Calculated properties

crystal & case & functional & remark & result \\
\hline
V_N near the interfaces of Si3N4 on polar-terminated GaN & Si3N4/GaN interface #1 (Ga-polar, (0001)), 5.1 Å on the amorphous Si3N4 side & r2SCAN & one site in one model; a metastable level in HSE06; the glass itself may hold the carrier; includes a wider rearrangement of the stack; the carrier is trapped on other atoms nearby; its rebonding leaves an atom further out short of a bond; the same calculation in HSE06 missed its lab check & Et − Ev (+3/+2), GaN 0.65 eV \\
C on Ga's site with added H near the interface of Al2O3 on GaN(0001) & 3.3 Å into the GaN from interface 1, the Ga face, (0001), of GaN against Al2O3 & r2SCAN & one site in one model; a metastable level in HSE06; the passivant doesn't stay bonded at the defect; the same calculation in HSE06 missed its lab check & Et − Ev (+2/+1), GaN 1.57 eV; Et − Ev (+1/0), GaN 1.67 eV \\
Ga vacancy near the SiO2/GaN(1-100) interface & 3.4 Å from interface 2 on the GaN side, site with 4 N neighbors & r2SCAN & one site in one model; a metastable level in HSE06; the defect moves or rebonds away from this site; a broken-symmetry spin state; the same calculation in HSE06 missed its lab check & Et − Ev (+2/+1), GaN 0.20 eV \\
N vacancy with added 2 H near the interface of pseudomorphic Al0.25Ga0.75N on GaN(0001) & depth 1.6 Å in the GaN, Ga-polar (0001) face against Al0.25Ga0.75N, interface 1 & TASK & one site in one model; one charge is only metastable; its depth differs with its charge; the same calculation in HSE06 missed its lab check & Et − Ev (+2/+1), GaN -0.85 eV \\
a Ga vacancy near the interface of HfO2 on GaN(0001) & 6.1 Å into the GaN from interface 1, the Ga face, (0001), of GaN against HfO2, at a site bonded to 4 N & HISS & one site in one model; a metastable level in HSE06; the defect moves or rebonds away from this site; the same calculation in HSE06 missed its lab check & Et − Ev (+3/+2), GaN 1.86 eV \\